gaseous SnMe2(OMe), name: methoxodimethyltin
functional: binary-encounter-Bethe (BEB) theory on Hartree-Fock orbitals with an ωB97M-V threshold
remark: not checked against measurements
total electron-impact ionization cross section at 8 eV: 0.0843 Å²
total electron-impact ionization cross section at 10 eV: 0.430 Å²
total electron-impact ionization cross section at 12 eV: 0.964 Å²
total electron-impact ionization cross section at 15 eV: 2.17 Å²
total electron-impact ionization cross section at 20 eV: 5.35 Å²
total electron-impact ionization cross section at 30 eV: 9.86 Å²

hydroxylated monoclinic HfO2(-111) surface (2.3 terminal OH/nm², 2.3 bridging OH/nm²), N atom (in C8H25N4Sn; bonded to H, 2 C and Sn; donating an H bond to O) of reacted Sn(NMe2)4 (turned into C8H25N4Sn (with H from the slab, on Hf and O)), coverage 0.76 per nm²
functional: r²SCAN ΔSCF on r²SCAN+rVV10 geometries
remark: not checked against measurements; other products may be lower
core-level N 1s binding-energy shift (relative to N bonded to 2 C and Sn in gaseous Sn(NMe2)4): 1.39 eV
initial-state part of the N 1s shift (relative to N bonded to 2 C and Sn in gaseous Sn(NMe2)4): 2.08 eV
final-state (screening) part of the N 1s shift (relative to N bonded to 2 C and Sn in gaseous Sn(NMe2)4): -0.69 eV

the gas-phase dissociative ionization e⁻ + MoF4Cl → MoF4⁺ + Cl + 2 e⁻
functional: CCSD(T)//ωB97X-D3(BJ)
remark: not checked against measurements; some of this molecule's thresholds have a large triples correction
thermochemical threshold energy at 0 K: 12.17 eV

a-SiO2 with a surface OH coverage of 4.1 per nm², reaction O-H* + Hf(OiPr)4 → O-Hf(OiPr)3* + iPrOH (Hf(OiPr)4 = tetraisopropoxohafnium) at a full inhibitor layer of (dimethylamino)trimethylsilane (bound by SiMe3(NMe2) + H* → SiC3H9* + C2H7N; 2.8 per nm²), less one molecule per cell,, 1.45 nm² cell
functional: optB88-vdW//r²SCAN+rVV10
remark: not checked against measurements; crowded by its periodic images; from a constrained structure, not a true saddle; one patch of a glass that a learned potential made; the slab has a lower form
activation barrier (from the adsorbed state): 0.21 eV

otherwise bare GaN(10-10) surface under −3.0% biaxial strain, reaction H* + H* → H2(g) (recombinative desorption) at two bonded surface atoms (Ga-H and N-H), 1.24 nm² cell
functional: transition-state theory on ωB97M-V//r²SCAN+rVV10
remark: r2SCAN+rVV10 missed its lab check on barriers
log10 of the rate constant of crossing the barrier in s⁻¹ (700 °C): -0.4
log10 of the rate constant of crossing the barrier in s⁻¹ (900 °C): 2.0
log10 of the rate constant of crossing the barrier in s⁻¹ (1100 °C): 3.7

gas-phase dissociative electron attachment e⁻ + Si(NMe2)2 → Si(NMe2) + NMe2⁻
functional: CCSD(T)//ωB97X-D3(BJ)
remark: not checked against measurements
thermochemical threshold energy at 0 K: 3.07 eV

4H-SiC [P63mc], Mn on C's site, on the 2a site with 4 Si neighbours at a mean 1.89 Å
functional: r2SCAN
distance from the Mn atom to its nearest neighbour, C (charge +2): 2.07 Å
displacement of the Mn atom from the lattice site (charge +2): 1.46 Å
distance from the Mn atom to its nearest neighbour, Si (charge +1): 2.13 Å
displacement of the Mn atom from the lattice site (charge +1): 1.04 Å
distance from the Mn atom to its nearest neighbour, Si (charge 0): 2.07 Å
displacement of the Mn atom from the lattice site (charge 0): 1.08 Å

clean Ru(0001) surface, O atom (in CO; bonded to C) of reacted tricarbonyl(1,3-cyclohexadiene)ruthenium (split into C8H8O2Ru (on Ru) and CO (on Ru)), coverage 0.99 per nm²
functional: RPBE ΔSCF on r²SCAN+rVV10 geometries
remark: not checked against measurements; other products may be lower
core-level O 1s binding-energy shift (relative to O bonded to C in gaseous Ru(chd)(CO)3, after adding the adsorbate-free surface's work function): -3.80 eV

gaseous MoCl3
functional: ωB97M-V//PBE0-D3(BJ)
ground-state spin multiplicity: 4

α-aluminum(III) oxide, C_Al–C_Al pair, charge +2, Ci symmetry, local vibrational mode: the highest of 6, shared by the defect's C and C
functional: HSE06 at r²SCAN's lattice
remark: its lab check passed, but had no case like this
harmonic wavenumber: 1534 cm-1

a-InGaZnO4 at a low density of 5.53 g/cm³, In atom (neighbours O at 2.11, 2.12, 2.17, 2.21 and 2.31 Å; H at 1.91 Å; nearest metal Ga at 3.27 Å; 1.92 Å from the defect) at interstitial H (charge -1; as H on metal; nearest metals In at 1.9 Å, In at 2.0 Å, Zn at 2.2 Å, Ga at 3.2 Å and Zn at 3.3 Å)
functional: r2SCAN
remark: not checked against measurements; a learned potential made the glass; usually not the lowest form at this charge; without the cell's charged background, about 0.2 eV higher per unit of positive charge; with the core hole its sign may differ
initial-state In 1s binding-energy shift (relative to its element's mean in the defect-free film): -0.27 eV
initial-state In 1s binding-energy shift (relative to the same atom without the defect): -0.43 eV

free-standing (111) slab of polar orthorhombic (Pca21) ZrO2 with 5 cation layers, polar axis c, 1×2 cell, with 1 × (O²⁻ added on the positive face and O²⁻ taken off on the negative face) per 92 Å² cell
functional: one-shot HSE06 on r²SCAN+rVV10 orbitals and geometries
remark: this method missed its lab check; the k-mesh can miss a band edge
ionisation energy (from the bulk band edge, polarization's positive face): 8.12 eV
ionisation energy (from the bulk band edge, polarization's negative face): 7.84 eV

an adlayer of atomic Cl on Si-terminated TaSi2(10-12), 1.53 nm² cell
functional: optB88-vdW//rev-vdW-DF2
remark: not checked against measurements; the surface itself rearranges; at best metastable in rev-vdW-DF2; may be far too high, as forms that rebuild the surface were set aside
mean formation energy per adsorbate (12.4 per nm², against Cl2(g)): -1.62 eV

HF adsorbed on Si(110)-(1×1)-H with monolayer H termination of the top Si atoms, coverage 0.80 per nm², intact
functional: CCSD(T)-corrected RPA+rSE//r²SCAN+rVV10
remark: not checked against measurements
adsorption energy (negative if bound): -0.09 eV

cubic SrTiO3 [Pm-3m], Fe on Ti's site
functional: r²SCAN with HSE06 band edges
remark: this method missed its lab check on levels
zero phonon line (electron capture at charge +1): 1.87 eV
relaxation energy (electron capture at charge +1): 1.01 eV
mean phonon energy (electron capture at charge +1): 78 meV
lower bound on the Huang Rhys factor (electron capture at charge +1): 12.9
classical barrier to nonradiative capture (electron capture at charge +1): 0.19 eV
emission width at 300 K (electron capture at charge +1): 0.69 eV

β-Si3N4 [P63/m], Mg on Si's site next to a vacancy of N, charge 0, spin 1/2, on the N site with 3 Si at a mean 1.73 Å, about Cs symmetry, nucleus: N with 3 Si at 1.69 to 1.76 Å, 1.69 Å from the atom with the most spin, mean of 2 alike
functional: HSE06
remark: this charge is never the stable one
isotropic ¹⁴N hyperfine coupling a: 5.35 MHz
axial ¹⁴N hyperfine coupling b (A∥ = a + 2b): 1.56 MHz
quadrupole coupling eQVzz/h of ¹⁴N: -2.31 MHz
field-gradient asymmetry η: 0.25
net spin on the atom (in its Voronoi cell): 0.028 electrons
net s spin on the atom (in its PAW sphere): 0.002 electrons

wurtzite AlN doped with 25% B on the cation sites, with the dopants aligned in continuous columns along the c axis, stress-free, Al36B12N48 cell
functional: r2SCAN
remark: the same calculation in r2SCAN+rVV10 missed its lab check
optical permittivity perpendicular to c: 4.37
optical permittivity along c: 4.54

disordered RuO2 layer on Ru(0001), with 3.8 OH per nm² (a model of ruthenium's native oxide), MoOCl4 adsorbed, 1.57 nm² cell, gas at 10 Pa
functional: transition-state theory on optB88-vdW//r²SCAN+rVV10
remark: not checked against measurements; includes a rearrangement of the surface; its electronic state is in doubt; one patch of a glass that a learned potential made; with estimated vibrations
log10 of the equilibrium fractional coverage by the intact molecule, ignoring reactions (250 °C): 0.0

cubic GaAs (gallium monoarsenide) [F-43m], O substituting for As at the As core of a 30° Shockley partial, Burgers vector 1/6⟨112⟩, line along ⟨110⟩, glide plane (111), core structure: glide set, with its core atoms paired along the line, one defect per 16.0 Å of line
functional: HSE06 on r²SCAN geometries
remark: the same calculation in r2SCAN missed its lab check in Si; includes the potential of a charged line, which depends on the cell
binding energy to the dislocation (positive if they attract, Fermi level at mid-gap, charge -1 at the core and +1 in the bulk): 1.70 eV
binding energy to the dislocation (positive if they attract, charge -1): 2.26 eV

(10-10) surface of AlN with one NH2 group bound to each outermost aluminum atom and one hydrogen atom to each outermost nitrogen atom, Al atom (in AlBr2; bonded to 2 Br, and to 3 N of the surface) of the adsorbed product of the step N-H* + AlBr3 → N-AlBr2* + HBr, coverage 1.08 per nm²
functional: PBEsol ΔSCF on r²SCAN+rVV10 geometries
remark: its lab check passed, but had no case like this; its calibration, in a metal, may not carry over; the product may have lower forms
core-level Al 2p3/2 binding energy (from the vacuum level of the adsorbate-free surface, calibrated to one measured line): 78.38 eV

gas-phase DEA reaction AlCl2(NCO) + e⁻ → AlCl(NCO) + Cl⁻
functional: r²SCAN-D4//ωB97X-D3(BJ)
remark: not checked against measurements
thermochemical threshold energy at 0 K: 1.36 eV

wurtzite Al0.75Sc0.25N doped with O (12.5% of anion sites), charge-compensated by cation vacancies (4.17% of cation sites), stress-free, one quasi-random Al34Sc12N42O6 cell
functional: PBEsol
remark: the same calculation in r2SCAN+rVV10 missed its lab check
electromechanical coupling kt²: 15.9 %

amorphous Al2O3 on an amorphous InGaZnO4 substrate, O atom (bonded to 1 H at 0.99 Å, 1 Ga at 1.88 Å and 1 In at 2.23 Å; bonded to the added H; 3.8 Å into the amorphous InGaZnO4 from the interface) at interstitial H (charge +1; 4.7 Å into the amorphous InGaZnO4 from the interface) in a stack
functional: PBEsol ΔSCF on HSE06 geometries
remark: atoms' shifts narrowly missed their lab check; one small model of the interface; includes a wider rearrangement of the stack
final-state (screening) part of the O 1s shift (relative to the mean line inside the amorphous InGaZnO4 without the defect): 0.86 eV

orthorhombic Ba2Ge4Ir4Mg [Cmcm], r2SCAN structure, axes b < a < c
functional: r²SCAN with spin–orbit coupling + Boltzmann transport with a constant mean free path
remark: the same calculation in r2SCAN missed its lab check; a component's sign depends on the scattering that is assumed; so anisotropic that a polycrystal's value can lie far from the mean
ordinary weak-field Hall coefficient at 295 K (negative if electron-like) (field along a): 10.5 ×10⁻¹⁰ m³/C
ordinary weak-field Hall coefficient at 295 K (negative if electron-like) (field along b): 1.09 ×10⁻¹⁰ m³/C
ordinary weak-field Hall coefficient at 295 K (negative if electron-like) (field along c): 4.10 ×10⁻¹⁰ m³/C
ordinary weak-field Hall coefficient at 295 K (negative if electron-like) (averaged over directions): 5.24 ×10⁻¹⁰ m³/C